DFT results

compound & system & method & remark & log10 of the backward rate constant in s⁻¹ (300 °C, per site at unit coverages) \\
\hline
reaction AlCpI2* → AlI2* + (Cp)* on Al-terminated NiAl(100) & - & harmonic transition-state theory on r2SCAN+rVV10//rev-vdW-DF2 & the same calculation in rev-vdW-DF2 missed its lab check on barriers; an adsorbate has partly split & 6.7 \\
the reaction HCOOH* → COOH* + H* on Ir(111) precovered with 1.2 (EtCp) per nm² & 1.61 nm² cell & harmonic transition-state theory on RPBE//rev-vdW-DF2 & - & 1.8 \\